First-principles data

Ge (space group Fd-3m), Ga on Ge's site at the perfect screw dislocation, Burgers vector 1/2⟨110⟩, line along ⟨110⟩, core structure: glide set, reconstructed with a double period, one defect per 16.1 Å of line; r²SCAN; distance from Ga to its nearest atom (at the core, charge -1) 2.44 Å; Löwdin charge of Ga (at the core, charge -1) -0.09 e; distance of its best site from the core's centre (charge -1) 4.1 Å; excess Voronoi volume of its best site in the clean core (charge -1) 1.6 %
interstitial Ga atom in a-SiOₓ (x = 1.5), charge +3 e, most stable site in each amorphous cell, cell-averaged; r²SCAN (remark: this method missed its lab check; the glass is a bond-switching model); distance from Ga to its nearest atom 2.12 Å
extra Ga atom in phosphosilicate glass with one P to eight Si, charge +1 e, most stable site in each amorphous cell, cell-averaged; r²SCAN (remark: this method missed its lab check; the glass is a bond-switching model); distance from Ga to its nearest atom 2.08 Å
gallium(III) arsenide (space group F-43m, No. 216), Ga on As's site at the perfect screw dislocation, Burgers vector 1/2⟨110⟩, line along ⟨110⟩, core structure: glide set, reconstructed with a double period, one defect per 16.0 Å of line; r²SCAN; distance from Ga to its nearest atom (in the bulk, charge -1) 2.38 Å; Löwdin charge of Ga (in the bulk, charge -1) -0.25 e; Hirshfeld moment of Ga (in the bulk, charge -1) 0.20 μB
single Ga interstitial in borosilicate glass containing four B per 15 Si atoms, charge +2 e, most stable site in each amorphous cell, cell-averaged; r²SCAN (remark: this method missed its lab check; the glass is a bond-switching model); distance from Ga to its nearest atom 1.97 Å
Ti (space group P63/mmc), Ga on Ti's site at the prismatic ⟨a⟩ edge dislocation, Burgers vector 1/3⟨11-20⟩, line along [0001], glide plane (1-100), one defect per 9.2 Å of line; GGA-PBEsol; distance from Ga to its nearest atom (at the core) 2.59 Å; Löwdin charge of Ga (at the core) -1.13 e; distance of its best site from the core's centre 1.3 Å; excess Voronoi volume of its best site in the clean core -4.4 %
metallic rhodium (space group Fm-3m, No. 225), Ga on Rh's site at the 1/2⟨110⟩ 60° dislocation, b = 1/2⟨110⟩, line direction ⟨110⟩, slip plane (111), defect spacing of 8.0 Å along the line; GGA-PBEsol; distance from Ga to its nearest atom (in the bulk) 2.67 Å; Löwdin charge of Ga (in the bulk) -0.69 e
copper (space group Fm-3m, No. 225), Ga on Cu's site at the 1/2⟨110⟩ edge dislocation, b = 1/2⟨110⟩, line direction ⟨112⟩, slip plane (111), defect spacing of 8.7 Å along the line; GGA-PBEsol; distance from Ga to its nearest atom (in the bulk) 2.54 Å; Löwdin charge of Ga (in the bulk) -1.50 e
interstitial Ga in organosilicate glass (SiCOH) with a CH3/Si ratio of 2/3, charge +1 e, most stable site in each amorphous cell, cell-averaged; r²SCAN (remark: this method missed its lab check; the glass is a bond-switching model); distance from Ga to its nearest atom 2.38 Å
interstitial Ga atom in organosilicate glass (SiCOH) with one methyl per three Si atoms, charge +2 e, most stable site in each amorphous cell, cell-averaged; r²SCAN (remark: this method missed its lab check; the glass is a bond-switching model); distance from Ga to its nearest atom 2.01 Å
an extra Ga atom in organosilicate glass (SiCOH) with CH2 as a quarter of its bridges, charge 0, mean over cells' lowest sites; r²SCAN (remark: this method missed its lab check; the glass is a bond-switching model); distance from Ga to its nearest atom 2.77 Å
Ga atom dissolved interstitially in amorphous AlN, charge +1 e, most stable site in each amorphous cell, cell-averaged; r²SCAN (remark: this method missed its lab check; a learned potential made the glass); distance from Ga to its nearest atom 1.91 Å
Ga atom dissolved interstitially in amorphous Si2N2O, charge +3 e, most stable site in each amorphous cell, cell-averaged; r²SCAN (remark: this method missed its lab check; a learned potential made the glass; the guest binds to a flaw of the glass in some cells); distance from Ga to its nearest atom 1.80 Å
added gallium atom in amorphous SiO2 of normal density made by bond switching, charge 0 e, most stable site in each amorphous cell, cell-averaged; r²SCAN (remark: this method missed its lab check; the glass is a bond-switching model); distance from Ga to its nearest atom 2.83 Å
one Ga atom dissolved in the fluorosilicate dielectric (SiOF) with 7% F, charge +3 e, most stable site in each amorphous cell, cell-averaged; r²SCAN (remark: this method missed its lab check; the glass is a bond-switching model); distance from Ga to its nearest atom 1.90 Å
molybdenum (space group Im-3m, No. 229), Ga on Mo's site at the 1/2⟨111⟩ screw dislocation, Burgers vector b = 1/2⟨111⟩, ξ = ⟨111⟩, linear defect density of 1 per 8.1 Å; GGA-PBEsol; distance from Ga to its nearest atom (in the bulk) 2.74 Å; Löwdin charge of Ga (in the bulk) -0.84 e